Simulation summary

At the r2SCAN+D3(BJ) level, Ag2RbCsSe2 in P4mm (remark: doubtful) shows a low-frequency dielectric constant of 12. According to DFT-PBEsol, Cd4SSe2Te in I-42m (remark: doubtful) has a low-frequency dielectric constant of 12. According to DFT-PBEsol, FrLuS2 in P63/mmc has a low-frequency dielectric constant of 13. At the DFT-PBEsol level, AuCsO2 in Cmcm shows a low-frequency dielectric constant of 7. At the r2SCAN+D3(BJ) level, GaAcSrO4 in I4mm shows a low-frequency dielectric constant of 21. According to DFT-PBEsol, CaO in Cmcm has a low-frequency dielectric constant of 12. Experiment gives CaO (NaCl type, Fm-3m) a static permittivity of 11.8. According to DFT-PBEsol, MgTlBiCl6 in P312 (-1.2% biaxial strain in the (11-20) plane) has a low-frequency dielectric constant of 10. According to DFT-PBEsol, Mg3Ga2O6 in R3m has a low-frequency dielectric constant of 12. At the DFT-PBEsol level, AlInSc2N4 in Cmmm (remark: doubtful) shows a low-frequency dielectric constant of 46. According to DFT-r2SCAN, La3LuS6 in P3m1 has a low-frequency dielectric constant of 20. At the DFT-r2SCAN level, zinc-blende BeSe in F-43m shows a low-frequency dielectric constant of 7. According to DFT-PBEsol, IrZrP in F-43m (remark: doubtful) has a low-frequency dielectric constant of 23. At the DFT-PBEsol level, ThNa2P2 in P-3m1 shows a low-frequency dielectric constant of 21. According to DFT-r2SCAN, CdTe (remark: doubtful) has a low-frequency dielectric constant of 11. Experiment gives it a static permittivity of 10.2 (zincblende, 300 K). According to DFT-r2SCAN, ThBaRb2Se4 in P2/m has a low-frequency dielectric constant of 11. According to DFT-PBEsol, HgCdMgSe3 in Cm (remark: doubtful) has a low-frequency dielectric constant of 13. According to DFT-r2SCAN, TiSrF6 in R-3m (remark: doubtful: two programs disagree under PBEsol) has a low-frequency dielectric constant of 14. At the DFT-PBEsol level, Al5InN4As2 in R3 (+0.8% biaxial strain in the (0001) plane) shows a low-frequency dielectric constant of 13. At the DFT-PBEsol level, Cu3VS3Se in R3m (+1.5% uniaxial strain along [11-20]) shows a low-frequency dielectric constant of 8. According to DFT-PBEsol, Li3H3ICl2Br3 in Cm has a low-frequency dielectric constant of 6. According to DFT-r2SCAN, Cs2AgAs in Cmcm has a low-frequency dielectric constant of 12. At the DFT-PBEsol level, SrInGaSe4 in I222 shows a low-frequency dielectric constant of 13. According to DFT-r2SCAN, Tl2KRbS2 in Pm has a low-frequency dielectric constant of 10. According to DFT-PBEsol, Mg4SnGeO8 in P3m1 has a low-frequency dielectric constant of 11. At the DFT-PBEsol level, Al3PAs2 in I-4m2 shows a low-frequency dielectric constant of 11. According to DFT-PBEsol, cubic perovskite ZrBaO3 has a low-frequency dielectric constant of 72. When ZrBaO3 (Pm-3m) is measured, the static permittivity is 43 (ceramic, at 1 MHz). At the DFT-r2SCAN level, TiAg2BeSe4 in I-4 (at 2 GPa) shows a low-frequency dielectric constant of 12. According to GAM, ZrGeO4 in Cmmm (+3% biaxial strain in the (001) plane, other dimensions held) (remark: doubtful) has a low-frequency dielectric constant of 67. At the DFT-PBEsol level, InLaS3 in Pnma shows a low-frequency dielectric constant of 25. At the DFT-PBEsol level, MgCdZnS3 in P63mc shows a low-frequency dielectric constant of 8. According to r2SCAN+D3(BJ)-ATM, AlP in P42/mnm (+3% biaxial strain in the (100) plane, other dimensions held) has a low-frequency dielectric constant of 10. As measured, unstrained AlP (F-43m) has a static permittivity of 9.8 (300 K). At the DFT-r2SCAN level, Mg8SeSTe6 in Pm shows a low-frequency dielectric constant of 7.